DFT results

## (0001)-oriented β-Si$_{3}$N$_{4}$ with surface concentrations of 6.0 × 10¹⁴ NH$_{2}$/cm² and 6.0 × 10¹⁴ NH/cm², N atom (in Cl4H3N2Si2; bonded to 2 H and N; donating an H bond to N) of the adsorbed product of the step N-Si(SiCl3)Cl2* + N2H4 → N-Si(SiCl3)Cl(NHNH2)* + HCl (earlier: Si2Cl6 binds at N-H and loses Cl as HCl; SiCl3 = trichlorosilyl), adsorbed at an areal density of 0.67/nm²
HSE06 ΔSCF on r²SCAN+rVV10 geometries results
remark: its lab check passed, but had no case like this; the product may have lower forms
core-level N 1s binding energy (from the vacuum level of the adsorbate-free surface, calibrated to one measured line): 404.32 eV
core-level N 1s binding-energy shift (relative to the substrate's own line): 3.89 eV

## a-HfO$_{2}$ (6.7 F/nm²), N atom (bonded to 2 C and Si, and to Hf of the surface; one of 2 alike) of intact adsorbed SiMe2(NMe2)2, adsorbed at an areal density of 0.84/nm²
HSE06 ΔSCF on r²SCAN+rVV10 geometries results
remark: its lab check passed, but had no case like this; one small patch, and a learned potential made the glass; the surface is metastable, as it has a lower form
core-level N 1s binding energy (from the vacuum level of the adsorbate-free surface, calibrated to one measured line): 405.33 eV

## bare α-Al2O3(0001), N atom (bonded to 2 C and Ta, and to Al of the surface; N-C 1.49 Å, N-Ta 2.22 Å, N-surface Al 1.99 Å) of intact adsorbed Ta(NMe2)5, coverage 0.73 per nm²
HSE06 ΔSCF on r²SCAN+rVV10 geometries results
remark: its lab check passed, but had no case like this; partly dissociated, with a bond stretched by over 18%; at best metastable, as a reacted form is lower
core-level N 1s binding energy (from the vacuum level of the adsorbate-free surface, calibrated to one measured line): 404.38 eV

## bare TiN(100) surface, N atom (in C2H6N; bonded to 2 C, and to Ti of the surface) of the adsorbed product of the step ZrCp(NMe2)3 → Zr(C5H5)(NMe2)2* + NMe2*, adsorbed at an areal density of 0.86/nm²
r²SCAN ΔSCF on r²SCAN+rVV10 geometries results
remark: its lab check passed, but had no case like this; the program warned about the relaxation's electronic state; the product may have lower forms; the hole is probably overscreened in this small cell
core-level N 1s binding energy (from the Fermi level, calibrated to one measured line): 397.97 eV
core-level N 1s binding-energy shift (relative to the substrate's own line): 0.75 eV
final-state (screening) part of the N 1s shift (relative to the substrate's own line): 1.06 eV